{"compound": "BiNi2AlO6", "space_group": "R3", "method": "r2SCAN+U+rVV10", "largest site-resolved magnetic moment [Bohr magnetons]": 1.67, "μ_0M [T]": 0.00, "FM stabilisation energy against the most favourable competing order [meV per magnetic atom]": -17}
{"compound": "RhSc2O5", "space_group": "Cc", "method": "r²SCAN", "remark": "the magnetic order is undecided", "largest site-resolved magnetic moment [Bohr magnetons]": 0.40, "μ_0M [T]": 0.10, "magnitude of the spin polarisation P at the Fermi energy [%]": 50, "FM stabilisation energy against the most favourable competing order [meV per magnetic atom]": 0.0}
{"compound": "MnVSiO4", "space_group": "Pnma", "method": "r2SCAN+U", "largest site-resolved magnetic moment [Bohr magnetons]": 4.23, "μ_0M [T]": 0.00, "FM stabilisation energy against the most favourable competing order [meV per magnetic atom]": -57.1}
{"compound": "MnAl2Sn", "space_group": "P-1", "method": "r²SCAN", "largest site-resolved magnetic moment [Bohr magnetons]": 3.17, "FM stabilisation energy against the most favourable competing order [meV per magnetic atom]": -97}
{"compound": "Co2Cu2O3", "space_group": "Amm2", "method": "r2SCAN+U", "largest site-resolved magnetic moment [Bohr magnetons]": 2.48, "μ_0M [T]": 0.00, "FM stabilisation energy against the most favourable competing order [meV per magnetic atom]": -40}
{"compound": "ThFe2SiC", "space_group": "Cmcm", "method": "r²SCAN", "largest site-resolved magnetic moment [Bohr magnetons]": 2.26, "μ_0M [T]": 0.00, "magnitude of the spin polarisation P at the Fermi energy [%]": 0.00, "FM stabilisation energy against the most favourable competing order [meV per magnetic atom]": -151}
{"compound": "TiZrO3", "space_group": "R-3m", "method": "r2SCAN+U", "remark": "the magnetic order is undecided", "largest site-resolved magnetic moment [Bohr magnetons]": 0.89, "μ_0M [T]": 0.00, "magnitude of the spin polarisation P at the Fermi energy [%]": 0.00}
{"compound": "W4MnSi2", "space_group": "P21/m", "method": "r²SCAN", "largest site-resolved magnetic moment [Bohr magnetons]": 3.56, "μ_0M [T]": 0.00, "magnitude of the spin polarisation P at the Fermi energy [%]": 0.00, "FM stabilisation energy against the most favourable competing order [meV per magnetic atom]": -89}
{"compound": "ZrTiVO6", "space_group": "Pca21", "method": "r2SCAN+U", "remark": "the magnetic order is undecided", "largest site-resolved magnetic moment [Bohr magnetons]": 0.77, "μ_0M [T]": 0.12, "FM stabilisation energy against the most favourable competing order [meV per magnetic atom]": 0.0}
{"compound": "Pd2NbYSe5", "space_group": "P2_1/c", "method": "r2SCAN+rVV10", "remark": "the magnetic order is undecided", "largest site-resolved magnetic moment [Bohr magnetons]": 0.32, "μ_0M [T]": 0.00, "magnitude of the spin polarisation P at the Fermi energy [%]": 0.00, "FM stabilisation energy against the most favourable competing order [meV per magnetic atom]": -3}
{"compound": "FeMn2V3", "space_group": "Cmmm", "method": "r²SCAN", "largest site-resolved magnetic moment [Bohr magnetons]": 2.89, "μ_0M [T]": 0.16, "magnitude of the spin polarisation P at the Fermi energy [%]": 26}
{"compound": "AuRuF7", "space_group": "C2/c", "method": "r2SCAN+rVV10", "largest site-resolved magnetic moment [Bohr magnetons]": 1.52, "μ_0M [T]": 0.00, "FM stabilisation energy against the most favourable competing order [meV per magnetic atom]": -15}
{"compound": "V4Si", "space_group": "P4_2/m", "method": "r²SCAN", "remark": "the magnetic order is undecided", "largest site-resolved magnetic moment [Bohr magnetons]": 0.08, "μ_0M [T]": 0.05, "magnitude of the spin polarisation P at the Fermi energy [%]": 3, "FM stabilisation energy against the most favourable competing order [meV per magnetic atom]": 0.0}
{"compound": "Sc2Co3Si5", "space_group": "C2/c", "method": "r²SCAN", "remark": "the magnetic order is undecided", "largest site-resolved magnetic moment [Bohr magnetons]": 0.49, "μ_0M [T]": 0.00, "magnitude of the spin polarisation P at the Fermi energy [%]": 0.00, "FM stabilisation energy against the most favourable competing order [meV per magnetic atom]": -3}
{"compound": "Mg2WSe4", "space_group": "C2/m", "method": "r2SCAN+rVV10", "largest site-resolved magnetic moment [Bohr magnetons]": 1.21, "μ_0M [T]": 0.00, "FM stabilisation energy against the most favourable competing order [meV per magnetic atom]": -37}
{"compound": "TiFe2O5", "space_group": "C2/m", "method": "r2SCAN+U", "largest site-resolved magnetic moment [Bohr magnetons]": 3.94, "μ_0M [T]": 0.00, "FM stabilisation energy against the most favourable competing order [meV per magnetic atom]": -182}